Relaxed structures from a DFT study of the aqueous cleavage of the Si-C bond of SiF3-CH2SiH3 (a cluster model of SiC or SiCO) by OH⁻ with N(CH3)4⁺; 3 further explicit waters, its parts already together

They can include metastable forms and fragments. Learned potentials proposed many of the starting structures.

The reactants' complex (5 C, 3 F, 24 H, 1 N, 4 O and 2 Si atoms, singlet), relaxed in B3LYP-D4 in a continuum of water:
39
pbc="F F F"
F -3.502 0.191 -2.358
Si -3.618 -0.15 -0.802
F -5.105 0.298 -0.406
F -3.652 -1.744 -0.696
C -2.378 0.655 0.244
Si -2.245 2.533 0.168
O 1.79 -2.217 -2.494
C 2.556 -1.205 1.282
N 1.947 0.162 1.369
C 0.718 0.108 2.227
C 1.575 0.629 -0.006
C 2.935 1.114 1.971
O -0.796 -2.771 0.186
O -0.663 -1.424 -2.044
O -0.199 0.951 -3.021
H -1.397 0.23 -0.019
H -2.589 0.366 1.289
H -1.894 2.961 -1.21
H -1.185 2.982 1.101
H -3.533 3.162 0.551
H -0.422 0.041 -2.625
H 1.818 -1.886 0.843
H 2.825 -1.53 2.294
H 3.448 -1.148 0.647
H 1.008 -0.235 3.227
H 0.285 1.113 2.277
H 0.008 -0.59 1.772
H 0.863 -0.081 -0.437
H 1.122 1.623 0.074
H 2.484 0.671 -0.617
H 2.473 2.107 2.022
H 3.193 0.759 2.976
H 3.827 1.14 1.333
H -1.729 -2.775 0.441
H -0.771 -2.236 -0.679
H 0.832 -1.908 -2.347
H -1.264 -1.864 -2.661
H 2.173 -1.56 -3.093
H -0.94 1.523 -2.776

The products' complex (5 C, 3 F, 24 H, 1 N, 4 O and 2 Si atoms, singlet), relaxed in B3LYP-D4 in a continuum of water:
39
pbc="F F F"
F -2.399 -0.707 1.075
Si -2.108 0.882 1.643
F -1.86 2.478 2.218
F -3.682 0.977 2.103
C 1.755 2.373 1.632
Si 1.553 3.537 0.186
O -3.705 -1.941 -0.983
C 2.275 -2.378 -1.463
N 1.234 -1.609 -0.709
C 1.625 -1.524 0.736
C 1.123 -0.227 -1.277
C -0.089 -2.306 -0.826
O -2.485 0.232 -2.364
O -1.005 0.258 2.724
O -1.727 1.341 0.082
H 1.203 2.743 2.509
H 2.819 2.277 1.905
H 2.08 4.891 0.507
H 0.121 3.693 -0.187
H 2.279 3.038 -1.013
H -3.324 -1.523 -0.183
H 1.973 -2.433 -2.516
H 3.233 -1.854 -1.368
H 2.345 -3.384 -1.033
H 0.854 -0.96 1.272
H 2.59 -1.009 0.806
H 1.704 -2.542 1.135
H 0.843 -0.308 -2.334
H 0.351 0.317 -0.721
H 2.094 0.271 -1.175
H -0.83 -1.741 -0.251
H 0.018 -3.32 -0.424
H -0.37 -2.342 -1.885
H -4.664 -1.866 -0.873
H -2.967 -0.562 -2.051
H -0.566 0.935 3.258
H -1.473 2.272 -0.005
H 1.372 1.374 1.378
H -2.19 0.651 -1.526

An intermediate (5 C, 3 F, 24 H, 1 N, 4 O and 2 Si atoms, singlet), relaxed in B3LYP-D4 in a continuum of water:
39
pbc="F F F"
F 0.999 -0.456 0.773
Si 1.014 -0.505 2.516
F 2.312 -1.525 2.4
F 1.204 -0.527 4.23
C -0.699 -1.25 2.571
Si -0.751 -3.099 2.309
O 3.468 1.761 -1.365
C -1.487 -0.995 -1.394
N -1.434 0.472 -1.705
C -0.066 0.824 -2.208
C -2.454 0.8 -2.752
C -1.724 1.257 -0.46
O 1.577 2.872 0.384
O 2.98 -0.998 -0.97
O 1.308 1.152 2.483
H -1.322 -0.801 1.781
H -1.178 -1.042 3.541
H 0.004 -3.818 3.37
H -0.161 -3.48 0.998
H -2.15 -3.606 2.334
H 2.804 2.154 -0.755
H -0.729 -1.213 -0.635
H -2.489 -1.235 -1.018
H -1.281 -1.551 -2.316
H -0.042 1.898 -2.428
H 0.13 0.243 -3.116
H 0.661 0.578 -1.429
H -2.226 0.221 -3.654
H -3.446 0.534 -2.367
H -2.402 1.875 -2.964
H -0.969 1.001 0.29
H -1.676 2.325 -0.704
H -2.725 0.989 -0.104
H 1.455 2.233 1.13
H 0.72 2.889 -0.068
H 3.708 -1.441 -0.51
H 2.285 -0.877 -0.286
H 3.348 0.792 -1.258
H 1.436 1.548 3.357
